First-principles data

1. Ge(001)-(2×1):H, reaction CH3(g) + H* → CH4(g) (abstraction by a radical) at a surface Sn atom next to Ge, 2.56 nm² surface cell: HSE06-D3(BJ)//r2SCAN+rVV10 with a ωB97M-V cluster correction (remark: r2SCAN+rVV10 missed its lab check on barriers; no saddle was found; the barrier from the intact adsorbed state is unknown) E$_{a}$,overall incl. desorption (largest energy increase from any state to a later one) 0.16 eV
2. beta-Si$_{3}$N$_{4}$ (0001) surface bearing 6.0 NH$_{2}$ and 6.0 NH per nm², etch step (*N)2(*NH)Si(NH2) + HF(g) + HF(g) → (*N)(*NH)SiF(NH2) + *NH + HF(g) (HF breaking the Si-N back bond (to *N), with a second HF as the proton's relay), 1.50 nm² surface cell: rev-vdW-DF2//r2SCAN+rVV10 (remark: r2SCAN+rVV10 missed its lab check on barriers; a better way to the gas may need less; a higher saddle may lie on the way; the saddle covers only a later part of the step) E$_{a}$,overall (largest rise from any state to a later one, incl. desorption) 2.25 eV